Computed values

Crystal, Symmetry, System, Functional, Remark, Result
HgP2, P43212, "O on P's site, site 8b at 0.02 0.02 0.63, in the growth that favours it most", r2SCAN with HSE06 band edges, -, formation energy with Fermi level at valence band top (charge +1) 1.06 eV; formation energy with Fermi level at valence band top (charge 0) 2.00 eV; formation energy with Fermi level at valence band top (charge -1) 2.94 eV
NASICON-type NaSn₂(PO₄)₃, R-3c, "Tb_Na center, in the growth that favours it most", r2SCAN with HSE06 band edges, further charges may be stable, formation energy with Fermi level at valence band top (charge +2) -3.89 eV; formation energy with Fermi level at valence band top (charge +1) -0.41 eV; formation energy with Fermi level at valence band top (charge 0) 2.27 eV
Ba₄InIrO₈, Cmmm, "(111) slab, O-terminated, with 2 Ba beneath, from the bulk band edges", r2SCAN, -, electron affinity 2.22 eV
β-Si3N4, P63/m, Na on Si's site, r2SCAN with HSE06 band edges, -, zero phonon line (electron capture at charge -2) 3.16 eV; relaxation energy (electron capture at charge -2) 0.84 eV; mean phonon energy (electron capture at charge -2) 97 meV; lower bound on the Huang Rhys factor (electron capture at charge -2) 8.6; classical barrier to nonradiative capture (electron capture at charge -2) 1.60 eV; emission peak if radiative (electron capture at charge -2) 2.32 eV
Ba₃InSe₄Br, I4/mcm, "Vac_Se center, in the growth that favours it most", r2SCAN+rVV10 with HSE06 band edges, -, formation energy with Fermi level at valence band top (charge +2) -1.20 eV; formation energy with Fermi level at valence band top (charge +1) 0.12 eV; formation energy with Fermi level at valence band top (charge 0) 1.24 eV
Al2SiO5, Pnnm, B on Si's site, HSE06, -, transition level above valence band (+1/0) 1.02 eV; transition level below conduction band (+1/0) 5.80 eV; transition level above valence band (0/-1) 1.24 eV; transition level below conduction band (0/-1) 5.59 eV
La₃YO₆, R-3, Vac_La center, r2SCAN with HSE06 band edges, -, transition level above valence band (-2/-3) 1.73 eV; transition level below conduction band (-2/-3) 3.65 eV
monoclinic HfO2, P21/c, Nb on Hf's site, HSE06, -, emission width at 300 K (hole capture at charge 0) 0.67 eV